DFT results

| Crystal | Case | Theory | Remark | ¹¹⁵In NQCC (C_Q) [MHz] | Asymmetry parameter η of the electric field gradient tensor |
|---|---|---|---|---|---|
| a-InGaZnO4 (low density, 5.53 g/cc) | In atom (bonded to 6 O; 3.60 Å from the defect) at an O vacancy holding two H (charge 0; as two H on metals; the missing O was bonded to 3 In and 1 Ga; nearest metals Ga at 1.9 Å, In at 2.3 Å, In at 2.4 Å, In at 2.8 Å and In at 3.6 Å) | r2SCAN | such values missed their lab check, which had only other elements; a learned potential made the glass; includes a lasting rearrangement of the glass; the sign means little, as η is near 1 | 217 | 0.99 |